1. tetragonal Ag<sub>2</sub>Cu<sub>3</sub>Zn [P4/mmm, No. 123]: r2SCAN softest optical mode frequency at q = 0 (negative if unstable) 77.26 1/cm
2. tetragonal Mg<sub>2</sub>Rh<sub>4</sub>AlSi [P4/mmm, No. 123]: PBEsol elastic stiffness coefficient c<sub>33</sub> 322.1 GPa, elastic stiffness coefficient c<sub>44</sub> 95.17 GPa, ν<sub>H</sub> 0.272, v<sub>L</sub> (polycrystal) 6.308 km s⁻¹, aggregate shear-wave velocity V<sub>S</sub> 3.528 km s⁻¹, θ<sub>D</sub> from the mean sound velocity 492.8 K
3. monoclinic ZrVSi<sub>2</sub>O<sub>7</sub> [C2, No. 5]: PBEsol maximum local spin moment 2.231 μ_B
4. rhombohedral Ba<sub>2</sub>CuZn [R3m, No. 160], at 3 GPa: HSE06 density of states N(E) averaged over approximately E<sub>F</sub> ± 0.2 eV 0.743 states/eV per atom, average Fermi velocity 4.310 10⁵ m/s